Computed values

The step along [1-210] (that of faces tilted towards (10-10)) on the (10-11) surface of Ru (P63/mmc) (unreconstructed, terrace ending in a close pair of planes, one layer high, from the vicinal (40-43) surface with terraces 18.2 Å wide, second lowest-energy edge termination in PBEsol, whose least coordinated atom is Ru with 6 neighbours) was studied in RPBE on rescaled PBEsol geometries (remark: such dipoles came out smaller than the few measured ones), where its step dipole moment per period (positive if it lowers the work function) equals 0.295 D.
The densely packed step exposing a triangular microfacet (step B) on the (111) facet of CoSi2 (cubic fluorite, unreconstructed, terrace termination: full Si-Co-Si layer, step height: one layer, vicinal plane: (553), terrace width: 14.1 Å, edge: second lowest in PBEsol energy at midpoint μ, least coordinated edge atom: Si (CN 4), Si excess over bulk and terraces: 1 per period) was studied in PBEsol (remark: rough, as it depends on the slab's thickness; such dipoles came out smaller than the few measured ones), where its step dipole moment per period (positive if it lowers the work function) equals -0.014 D.
The [001]-oriented step edge on the (110) face of RuAl (Pm-3m, no. 221) (unreconstructed single-layer step, vicinal (320) surface, terrace width 10.5 Å, second most stable edge termination in PBEsol at mid-range chemical potentials, lowest-coordinated atom Ru (CN 8), deficit of 0.5 Al atoms per period relative to bulk and terraces) was studied in RPBE on rescaled PBEsol geometries (remark: such dipoles came out smaller than the few measured ones), where its step dipole moment per period (positive if it lowers the work function) equals 0.169 D.
The [1-10]-oriented step edge on the (110) face of WSi2 (C11b structure, unreconstructed, one layer high, from the vicinal (3 3 -2) surface with terraces 11.7 Å wide, second lowest-energy edge termination in PBEsol at midway chemical potentials, whose least coordinated atom is Si with 5 neighbours, stoichiometric) was studied in RPBE on rescaled PBEsol geometries (remark: such dipoles came out smaller than the few measured ones), where its step dipole moment per period (positive if it lowers the work function) equals -0.248 D.
The [010]-oriented step edge on the aluminum-terminated (100) face of NiAl (Pm-3m, no. 221) (stepped (201) surface, terraces 5.7 Å across, non-reconstructed one-layer step, edge termination of second-lowest PBEsol formation energy with chemical potentials halfway between their limits, most undercoordinated atom Al (6 neighbors), Al-enriched by 0.5 atoms per repeat length compared with bulk and terraces) was studied in LDA on rescaled PBEsol geometries (remark: such dipoles came out smaller than the few measured ones), where its step dipole moment per period (positive if it lowers the work function) equals -0.191 D.
The [001]-oriented step edge on the (110) face of Mo (Im-3m, no. 229) (obtained from the unreconstructed stepped (310) surface with single-layer steps and 4.4 Å terraces) was studied in PBEsol (remark: such dipoles came out smaller than the few measured ones), where its step dipole moment per period (positive if it lowers the work function) equals 0.290 D.
Within RPBE on rescaled PBEsol geometries, the type-B close-packed step edge with a triangular microfacet on the N-terminated (111) face of TiN (Fm-3m, no. 225) (stepped (221) surface, terraces 8.6 Å across, non-reconstructed one-layer step, edge termination of second-lowest PBEsol formation energy with chemical potentials halfway between their limits, most undercoordinated atom N (2 neighbors), N-enriched by 0.33 atoms per repeat length compared with bulk and terraces) (remark: such dipoles came out smaller than the few measured ones) is found to have a step dipole moment per period (positive if it lowers the work function) of -0.214 D.
The loosely packed step along the [11-2] direction on the (111) facet of NiSi2 (fluorite structure, unreconstructed, terrace ending in a whole Si-Ni-Si layer, one layer high, from the vicinal (021) surface with terraces 3.8 Å wide, second lowest-energy edge termination in PBEsol at midway chemical potentials, whose least coordinated atom is Ni with 4 neighbours, with 1 fewer Si atom per period than the crystal and its terraces would have) was studied in PBEsol (remark: rough, as it depends on the slab's thickness; such dipoles came out smaller than the few measured ones), where its step dipole moment per period (positive if it lowers the work function) equals 0.052 D.
The [1-12]-oriented step edge on the (110) face of Cu (Fm-3m, no. 225) (obtained from the unreconstructed stepped (5 3 -1) surface with single-layer steps and 4.1 Å terraces) was studied in r2SCAN+rVV10 on rescaled PBEsol geometries (remark: rough, as it depends on the slab's thickness; such dipoles came out smaller than the few measured ones), where its step dipole moment per period (positive if it lowers the work function) equals 0.013 D.
Within LDA on rescaled PBEsol geometries, the [1-10]-oriented step edge on the (110) face of MoSi2 (C11b structure, unreconstructed, one layer high, from the vicinal (2 2 -1) surface with terraces 15.6 Å wide, second lowest-energy edge termination in PBEsol at midway chemical potentials, whose least coordinated atom is Si with 5 neighbours, stoichiometric) (remark: such dipoles came out smaller than the few measured ones) is found to have a step dipole moment per period (positive if it lowers the work function) of -0.214 D.